{"formula": "Ni7Al", "sg": "No. 225", "case": "point defect B_i⁰, 32-atom cell", "xc": "DFT (r2SCAN)", "remark": "doubtful", "total spin moment per cell [μ_B]": 14.12}
{"formula": "MnCr2SnO6", "sg": "R3", "case": "Fe substituting for Mn, 1 in 4", "xc": "r2SCAN+rVV10", "total spin moment per cell [μ_B]": 5, "largest local magnetic moment (spin contribution) [μ_B]": 4.248}
{"formula": "Fr3MnO4", "sg": "Imm2", "case": "Cl substituting for O (6-fold site), 1 in 16", "xc": "N12", "total spin moment per cell [μ_B]": 9, "largest local magnetic moment (spin contribution) [μ_B]": 2.379}
{"formula": "LiH3NI", "sg": "No. 4", "case": "point defect V_H⁰ (site 1 of 3), 24-atom cell", "xc": "PBEsol+SOC", "total spin moment per cell [μ_B]": 0.993, "maximum magnitude of the site-projected orbital moment [μ_B]": 0.010}
{"formula": "NaUO4", "sg": "No. 166", "case": "point defect V_U⁰, 24-atom cell", "xc": "hybrid DFT (HSE06)", "total spin moment per cell [μ_B]": 8, "largest local magnetic moment (spin contribution) [μ_B]": 0.841}
{"formula": "InCr3VTe8", "sg": "No. 160", "case": "point defect v_Te⁰ (next to 3 Cr), 26-atom cell", "xc": "hybrid DFT (HSE06)", "total spin moment per cell [μ_B]": 22, "largest local magnetic moment (spin contribution) [μ_B]": 3.630}
{"formula": "Sb4O5Cl2", "sg": "No. 14", "case": "point defect Se_Cl, 1 in 8", "xc": "TASK", "total spin moment per cell [μ_B]": 1.018, "largest local magnetic moment (spin contribution) [μ_B]": 0.361}
{"formula": "Sr2BN2F", "sg": "No. 62", "case": "point defect In_Sr (9-fold site), 1 in 16", "xc": "DD-RSH-CAM", "total spin moment per cell [μ_B]": 1, "largest local magnetic moment (spin contribution) [μ_B]": 0.362}
{"formula": "zinc-blende InAs", "case": "point defect Ti_In, 1 in 16", "xc": "DFT-PBEsol", "total spin moment per cell [μ_B]": 0.926, "largest local magnetic moment (spin contribution) [μ_B]": 0.690}
{"formula": "fergusonite LuNbO4", "sg": "C2/c", "case": "Mn substituting for Nb, 1 in 4", "xc": "rev-vdW-DF2", "total spin moment per cell [μ_B]": 2, "largest local magnetic moment (spin contribution) [μ_B]": 1.592}
{"formula": "Na2ZrF6", "sg": "No. 162", "case": "point defect Zr_Na⁰, 27-atom cell", "xc": "GAM", "total spin moment per cell [μ_B]": 3, "largest local magnetic moment (spin contribution) [μ_B]": 1.166}
{"formula": "P2S7", "sg": "P-1", "case": "neutral P vacancy (site 1 of 2), 36-atom cell", "xc": "DFT (LDA)", "total spin moment per cell [μ_B]": 1.004, "largest local magnetic moment (spin contribution) [μ_B]": 0.278}
{"formula": "Sr2PtH4", "sg": "I4/mmm", "case": "Co substituting for Pt, 1 in 5", "xc": "PBEsol+SOC", "total spin moment per cell [μ_B]": 0.999, "largest local magnetic moment (spin contribution) [μ_B]": 1.132, "maximum magnitude of the site-projected orbital moment [μ_B]": 0.202}
{"formula": "ilmenite-type CuVO3", "sg": "No. 148", "case": "point defect Cd_V, 1 in 8", "xc": "DFT (r2SCAN)", "total spin moment per cell [μ_B]": 3, "largest local magnetic moment (spin contribution) [μ_B]": 0.483}
{"formula": "CuSiO3", "sg": "Pmma", "case": "V substituting for Si, 1 in 8", "xc": "DFT (r2SCAN)", "remark": "not the ground state; doubtful", "total spin moment per cell [μ_B]": 7, "largest local magnetic moment (spin contribution) [μ_B]": 0.722}
{"formula": "Mg3CdSn2O8", "sg": "No. 44", "case": "point defect Cd_Sn⁰, 28-atom cell", "xc": "PBEsol+SOC", "remark": "doubtful: the moment doesn't fit the electron count, so bands are partly filled on this k-mesh", "total spin moment per cell [μ_B]": 1.781, "largest local magnetic moment (spin contribution) [μ_B]": 0.255, "maximum magnitude of the site-projected orbital moment [μ_B]": 0.021}
{"formula": "half-Heusler TiPtGe", "sg": "No. 216", "case": "point defect Te_Ge, 25% Te", "xc": "MS2", "remark": "doubtful: the moment doesn't fit the electron count, so bands are partly filled on this k-mesh", "total spin moment per cell [μ_B]": 1.899, "largest local magnetic moment (spin contribution) [μ_B]": 0.442}
{"formula": "YScO4", "sg": "No. 8", "case": "point defect Ti_Y, 12.5% Ti", "xc": "DFT (r2SCAN)", "total spin moment per cell [μ_B]": 1, "largest local magnetic moment (spin contribution) [μ_B]": 0.232}
{"formula": "RaCo2F6", "sg": "No. 162", "case": "point defect V_Co⁰, 27-atom cell", "xc": "TASK", "total spin moment per cell [μ_B]": 17, "largest local magnetic moment (spin contribution) [μ_B]": 3.016}
{"formula": "Co4Ga3Ge", "sg": "No. 146", "case": "point defect Si_Ge, 1 in 4", "xc": "DFT (r2SCAN)", "remark": "doubtful: two programs disagree under PBEsol", "total spin moment per cell [μ_B]": 12.96}
{"formula": "orthorhombic CuGeO3", "sg": "No. 51", "case": "point defect Zn_Cu, 1 in 6", "xc": "r2SCAN+rVV10", "remark": "not the ground state; doubtful", "total spin moment per cell [μ_B]": 5}
{"formula": "Cd4Se3Te", "sg": "P-4m2", "case": "Bi substituting for Se (site 2 of 2), 1 in 12", "xc": "DFT (r2SCAN)", "remark": "doubtful", "total spin moment per cell [μ_B]": 0.333, "largest local magnetic moment (spin contribution) [μ_B]": 0.113}
{"formula": "RbMgH2F", "sg": "P4/mmm", "case": "neutral Mg vacancy, 40-atom cell", "xc": "DFT (r2SCAN)", "total spin moment per cell [μ_B]": 2, "largest local magnetic moment (spin contribution) [μ_B]": 0.220}
{"formula": "CaMg2S3", "sg": "No. 164", "case": "point defect Cu_i⁰, 24-atom cell", "xc": "DFT (r2SCAN)", "remark": "doubtful", "total spin moment per cell [μ_B]": 0.434, "largest local magnetic moment (spin contribution) [μ_B]": 0.036}